Simulation summary

Within HSEsol, Ca2LaYGa2O8 [P2_1/m] is found to have an enthalpy of formation of -3.0 eV/atom.

iron titanium tantalum oxide (FeTi3TaO10) [C2/m] was studied in r2SCAN+U, where its enthalpy of formation equals -3.0 eV/atom.

Within r²SCAN, SbB3O6 [R3] is found to have an enthalpy of formation of -2.3 eV/atom.

ScTaFe4 intermetallic [P-6m2] was studied in r²SCAN, where its enthalpy of formation equals -0.1 eV/atom.

Hf5AuB8Bi [P3m1] was studied in r²SCAN, where its enthalpy of formation equals -0.9 eV/atom.

Within r²SCAN, lithium scandium hafnium nitride (Li4ScHf2N5) [P2_1/c] is found to have an enthalpy of formation of -1.5 eV/atom.

Within r2SCAN+rVV10, barium hafnium telluride (Ba2HfTe4) [Pbam] is found to have an enthalpy of formation of -1.6 eV/atom.

Within r2SCAN+rVV10, BaAgZnAlTe4 [I-4] is found to have an enthalpy of formation of -0.8 eV/atom.